{"compound": "TaSi2", "space_group": "P6222", "system": "Pt migration by the vacancy mechanism, on Si's site, paired with a vacancy of Si", "method": "RPBE on r²SCAN geometries", "remark": "not checked against measurements; activation energies built on it missed their lab check", "migration barrier (along [001]) [eV]": 0.82, "upper bound on the migration barrier (in all three dimensions) [eV]": 0.83, "top of the highest hop in which the guest moves (above the lowest guest-vacancy pair) [eV]": 0.82}
{"compound": "the Al vacancy on Al/Cu-terminated C2/m CuAl(100)", "system": "ideal cut, lowest-energy termination, cell with β = 125°", "method": "RPBE", "remark": "the same calculation in r2SCAN missed its lab check on pure metals' adatoms; its lowest form is Al vacancy plus Cu vacancy plus Cu adatom; this ideal face wouldn't be stable in equilibrium", "migration barrier (along [0-10]) [eV]": 0.63, "activation energy of diffusion, formation plus migration (along [0-10], stoichiometric crystal at 300 °C) [eV]": 1.33, "migration barrier counted from the lowest metastable state on its path (along [0-10]) [eV]": 0.61, "saddle-point energy relative to the unreconstructed defect (along [0-10]) [eV]": 0.43, "migration barrier (across [0-10]) [eV]": 1.53, "activation energy of diffusion, formation plus migration (across [0-10], stoichiometric crystal at 300 °C) [eV]": 2.23}
{"compound": "molybdenum phosphide", "space_group": "P6̄m2", "system": "Cu hopping between interstitial positions", "method": "r²SCAN", "remark": "not checked against measurements", "migration barrier (along [001]) [eV]": 2.07, "migration barrier (in all three dimensions) [eV]": 2.71, "solution energy at the highest saddle (against bulk Cu) [eV]": 5.31}
{"compound": "diffusion of the Al self-interstitial along the coincidence interface of Al3Sc(111) with N-terminated TiN(111)", "system": "matched at 1:4 surface cells, rotated by 0°, TiN strained by -3.4% and -3.4%", "method": "r²SCAN", "remark": "this method missed its lab check; an idealized interface", "migration barrier (along [10-1]) [eV]": 0.13, "migration barrier (along [-12-1]) [eV]": 0.13, "migration barrier in the easiest direction minus the bulk's [eV]": 0.05, "migration barrier in the easiest direction minus the bulk's, plus the segregation energy [eV]": -0.54}
{"compound": "diffusion of the Rh self-interstitial in bulk CsCl-type RhAl", "method": "GGA-PBEsol", "remark": "not checked against measurements", "migration barrier [eV]": 0.54}
{"compound": "aluminum vacancy on the aluminum-terminated (112) face of Al₄Ca (I4/mmm)", "system": "unreconstructed surface, lowest-energy termination", "method": "r²SCAN", "remark": "this method missed its lab check on pure metals' adatoms; uses lower magnetic states in which it wasn't relaxed", "migration barrier (along [-110]) [eV]": 1.01, "activation energy of diffusion, formation plus migration (along [-110], stoichiometric crystal at 300 °C) [eV]": 1.88}
{"compound": "ZrSi", "space_group": "Cmcm", "system": "Si vacancy", "method": "RPBE", "remark": "the same calculation in r2SCAN missed its lab check on diffusion in compounds", "migration barrier (along a) [eV]": 3.62, "activation energy of diffusion, formation plus migration (along a, stoichiometric crystal at 300 °C) [eV]": 5.72, "migration barrier (along c) [eV]": 0.71, "activation energy of diffusion, formation plus migration (along c, stoichiometric crystal at 300 °C) [eV]": 2.81}
{"compound": "low quartz (silicon dioxide)", "system": "Fe hopping between interstitial positions, path: the lowest for long-range travel along one line, charge +2", "method": "DD-r²SCAN", "remark": "not checked against measurements", "migration barrier [eV]": 0.11, "migration volume (positive if pressure raises the barrier) [Å³]": -0.1}
{"compound": "diffusion of the interstitial O along the (211) twin boundary in θ-CuAl2", "method": "r²SCAN", "remark": "not checked against measurements", "migration barrier (along [01-1]) [eV]": 1.65, "migration barrier (in the plane, perpendicular to [01-1]) [eV]": 1.65, "migration barrier in the easiest direction minus the bulk's [eV]": 0.29, "migration barrier in the easiest direction minus the bulk's, plus the segregation energy [eV]": -0.11}
{"compound": "Al3Ti", "space_group": "I4/mmm", "system": "Ti vacancy, D022 structure", "method": "RPBE", "remark": "the same calculation in r2SCAN missed its lab check on diffusion in compounds", "migration barrier (in the basal plane) [eV]": 2.60, "activation energy of diffusion, formation plus migration (in the basal plane, stoichiometric crystal at 300 °C) [eV]": 3.90}
{"compound": "4H-SiC", "space_group": "P63mc", "system": "P migration by the interstitial mechanism, path: the lowest for long-range travel within one plane, charge -1", "method": "HSE", "remark": "not checked against measurements", "migration barrier [eV]": 1.31}
{"compound": "surface vacancy V_Ni on L1_2-structured Ni₃Si(110) with a mixed Ni–Si top layer", "system": "unreconstructed surface, lowest-energy termination", "method": "RPBE", "remark": "the same calculation in r2SCAN missed its lab check on pure metals' adatoms; a lower path may exist; uses lower magnetic states in which it wasn't relaxed", "migration barrier (across [001]) [eV]": 1.47, "activation energy of diffusion, formation plus migration (across [001], stoichiometric crystal at 300 °C) [eV]": 1.87}
{"compound": "magnesia", "system": "B hopping between interstitial positions, path: the lowest for long-range travel, charge +3", "method": "GGA-PBEsol", "remark": "not checked against measurements", "migration barrier [eV]": 2.48, "migration volume (positive if pressure raises the barrier) [Å³]": 5.9, "slope of the migration barrier with tensile biaxial strain in the (001) plane (minimum over orientations) [meV/%]": -278, "slope of the migration barrier with tensile biaxial strain in the (001) plane (maximum over orientations) [meV/%]": 20, "slope of the migration barrier with tensile strain under uniaxial stress along [110] (minimum over orientations) [meV/%]": -210, "slope of the migration barrier with tensile strain under uniaxial stress along [110] (maximum over orientations) [meV/%]": 12}
{"compound": "titanium disilicide", "space_group": "Fddd", "system": "W diffusing by the vacancy mechanism, Ti-site substitutional–vacancy pair, vacancy also on the Ti site, a shortest and c longest axis", "method": "r²SCAN", "remark": "not checked against measurements; activation energies built on it missed their lab check", "migration barrier (in all three dimensions) [eV]": 5.58, "top of the highest hop in which the guest moves (above the lowest guest-vacancy pair) [eV]": 5.58}
{"compound": "Al5Mo", "space_group": "R-3c", "system": "interstitial Al", "method": "RPBE", "remark": "the same calculation in r2SCAN missed its lab check on diffusion in compounds; a lower path may exist", "migration barrier (along c) [eV]": 0.37, "activation energy of diffusion, formation plus migration (along c, stoichiometric crystal at 300 °C) [eV]": 4.65}
{"compound": "monoclinic zirconium dioxide", "system": "K hopping between interstitial positions, path: the lowest for long-range travel along one line, charge +1", "method": "GGA-PBEsol", "remark": "not checked against measurements", "migration barrier [eV]": 1.99}
{"compound": "molybdenum disilicide", "space_group": "I4/mmm", "system": "Ta diffusing by the vacancy mechanism, substituting for Mo, as a complex with a vacant Mo site", "method": "optB86b-vdW on r²SCAN geometries", "remark": "not checked against measurements; a structure wasn't relaxed in its final electronic state; an upper bound; activation energies built on it missed their lab check", "migration barrier (within the (001) plane) [eV]": 5.98, "upper bound on the migration barrier (in all three dimensions) [eV]": 8.91, "top of the highest hop in which the guest moves (above the lowest guest-vacancy pair) [eV]": 5.52}
{"compound": "Re₂Al", "space_group": "I4/mmm", "system": "Re–vacancy pair on the Al sublattice", "method": "r²SCAN", "remark": "this method missed its lab check on diffusion in compounds; uses lower magnetic states in which it wasn't relaxed", "migration barrier (in the basal plane) [eV]": 3.47, "activation energy of diffusion, formation plus migration (in the basal plane, stoichiometric crystal at 300 °C) [eV]": 7.47, "migration barrier counted from the lowest metastable state on its path (in the basal plane) [eV]": 3.22, "migration barrier (along c) [eV]": 4.81, "activation energy of diffusion, formation plus migration (along c, stoichiometric crystal at 300 °C) [eV]": 8.82, "migration barrier counted from the lowest metastable state on its path (along c) [eV]": 4.58}
{"compound": "Mo₃Al", "space_group": "Pm3̄n", "system": "Mo–vacancy pair on the Al sublattice", "method": "r²SCAN", "remark": "this method missed its lab check on diffusion in compounds", "migration barrier [eV]": 3.82, "activation energy of diffusion, formation plus migration (stoichiometric crystal at 300 °C) [eV]": 8.25}
{"compound": "pentatitanium trisilicide", "space_group": "P6₃/mcm", "system": "Al hopping between interstitial positions", "method": "PBEsol on r²SCAN geometries", "remark": "not checked against measurements", "migration barrier (along [001]) [eV]": 2.05, "upper bound on the migration barrier (in all three dimensions) [eV]": 4.11, "solution energy at the highest saddle (against bulk Al) [eV]": 2.92, "energy of the true interstitial above the lowest form, where it takes a host atom's site [eV]": 0.45, "migration barrier as a true interstitial, never resting on a host atom's site [eV]": 1.60}
{"compound": "Si monovacancy on the mixed Si–V termination of C40-type VSi₂(0001)", "system": "surface reconstruction not considered", "method": "GGA-PBEsol", "remark": "the same calculation in r2SCAN missed its lab check on pure metals' adatoms; its lowest form is V vacancy plus V on Si's site; uses lower magnetic states in which it wasn't relaxed; this ideal face wouldn't be stable in equilibrium", "migration barrier (along the faster of two perpendicular surface axes) [eV]": 0.63, "activation energy of diffusion, formation plus migration (along the faster of two perpendicular surface axes, stoichiometric crystal at 300 °C) [eV]": 1.58, "migration barrier counted from the lowest metastable state on its path (along the faster of two perpendicular surface axes) [eV]": 0.48, "migration barrier (along the slower of two perpendicular surface axes) [eV]": 1.08, "activation energy of diffusion, formation plus migration (along the slower of two perpendicular surface axes, stoichiometric crystal at 300 °C) [eV]": 2.03, "migration barrier counted from the lowest metastable state on its path (along the slower of two perpendicular surface axes) [eV]": 0.93}
{"compound": "aluminum nitride", "system": "Mn hopping between interstitial positions, path: the lowest for long-range travel within one plane, charge +2", "method": "HSE", "remark": "not checked against measurements", "migration barrier [eV]": 1.31, "migration volume (positive if pressure raises the barrier) [Å³]": 2.1}
{"compound": "Al₈Mo₃", "space_group": "C2/m", "system": "Mo–vacancy pair on the Al sublattice, beta = 101°", "method": "GGA-PBEsol", "remark": "the same calculation in r2SCAN missed its lab check on diffusion in compounds; a lower path may exist; the path runs obliquely to this direction", "migration barrier (along c) [eV]": 2.36, "activation energy of diffusion, formation plus migration (along c, stoichiometric crystal at 300 °C) [eV]": 5.01, "migration barrier counted from the lowest metastable state on its path (along c) [eV]": 1.85}
{"compound": "titanium mononitride", "system": "diffusion of Ti-site Nb via Ti vacancies, path: the lowest for long-range travel", "method": "r²SCAN", "remark": "not checked against measurements", "migration barrier [eV]": 4.64, "migration volume (positive if pressure raises the barrier) [Å³]": 6.1, "slope of the migration barrier with tensile biaxial strain in the (001) plane (minimum over orientations) [meV/%]": -357, "slope of the migration barrier with tensile biaxial strain in the (001) plane (maximum over orientations) [meV/%]": -84, "slope of the migration barrier with tensile strain under uniaxial stress along [100] (minimum over orientations) [meV/%]": -146, "slope of the migration barrier with tensile strain under uniaxial stress along [100] (maximum over orientations) [meV/%]": 77}
{"compound": "ruthenium metal", "system": "diffusion of Ru-site Pt via Ru vacancies, path: the lowest for long-range travel within one plane", "method": "GGA-PBEsol", "migration barrier [eV]": 2.55}
{"compound": "Ta₄N₃", "space_group": "I4/mmm", "system": "Al diffusing by the vacancy mechanism, ordered alloy, substitutional on the Ta site, paired with a Ta vacancy", "method": "RPBE on r²SCAN geometries", "remark": "not checked against measurements; activation energies built on it missed their lab check", "migration barrier (within the (001) plane) [eV]": 3.74, "upper bound on the migration barrier (in all three dimensions) [eV]": 4.47, "top of the highest hop in which the guest moves (above the lowest guest-vacancy pair) [eV]": 1.56}
{"compound": "nickel monoaluminide", "space_group": "Pm3̄m", "system": "Ti diffusing by the vacancy mechanism, substituting for Ni, as a complex with a vacant Ni site", "method": "RPBE on r²SCAN geometries", "remark": "not checked against measurements; an upper bound; activation energies built on it missed their lab check", "migration barrier (in all three dimensions) [eV]": 2.47, "top of the highest hop in which the guest moves (above the lowest guest-vacancy pair) [eV]": 1.33}
{"compound": "anatase TiO2", "space_group": "I41/amd", "system": "Cl migration by the interstitial mechanism, path: the lowest for long-range travel within one plane, charge -1", "method": "GGA-PBEsol", "remark": "not checked against measurements", "migration barrier [eV]": 0.54}
{"compound": "MoC", "space_group": "P-6m2", "system": "Mo migration by the vacancy mechanism, self-diffusion", "method": "optB86b-vdW on r²SCAN geometries", "remark": "not checked against measurements; activation energies built on it missed their lab check", "migration barrier (in all three dimensions) [eV]": 3.16}
{"compound": "missing Al atom in the fcc Al(311) surface", "system": "unreconstructed surface, larger 132-site supercell", "method": "GGA-PBEsol", "remark": "the same calculation in r2SCAN missed its lab check on pure metals' adatoms", "migration barrier (along [0-11]) [eV]": 0.48, "migration barrier (across [0-11]) [eV]": 0.76}
{"compound": "monoclinic HfO2", "space_group": "P21/c", "system": "H migration by the interstitial mechanism, path: the lowest for long-range travel within one plane, charge +1", "method": "r²SCAN", "remark": "not checked against measurements", "migration barrier [eV]": 0.53}
{"compound": "CaSi", "space_group": "Cmcm", "system": "Si vacancy", "method": "RPBE", "remark": "the same calculation in r2SCAN missed its lab check on diffusion in compounds", "migration barrier (along c) [eV]": 0.60, "activation energy of diffusion, formation plus migration (along c, stoichiometric crystal at 300 °C) [eV]": 1.83}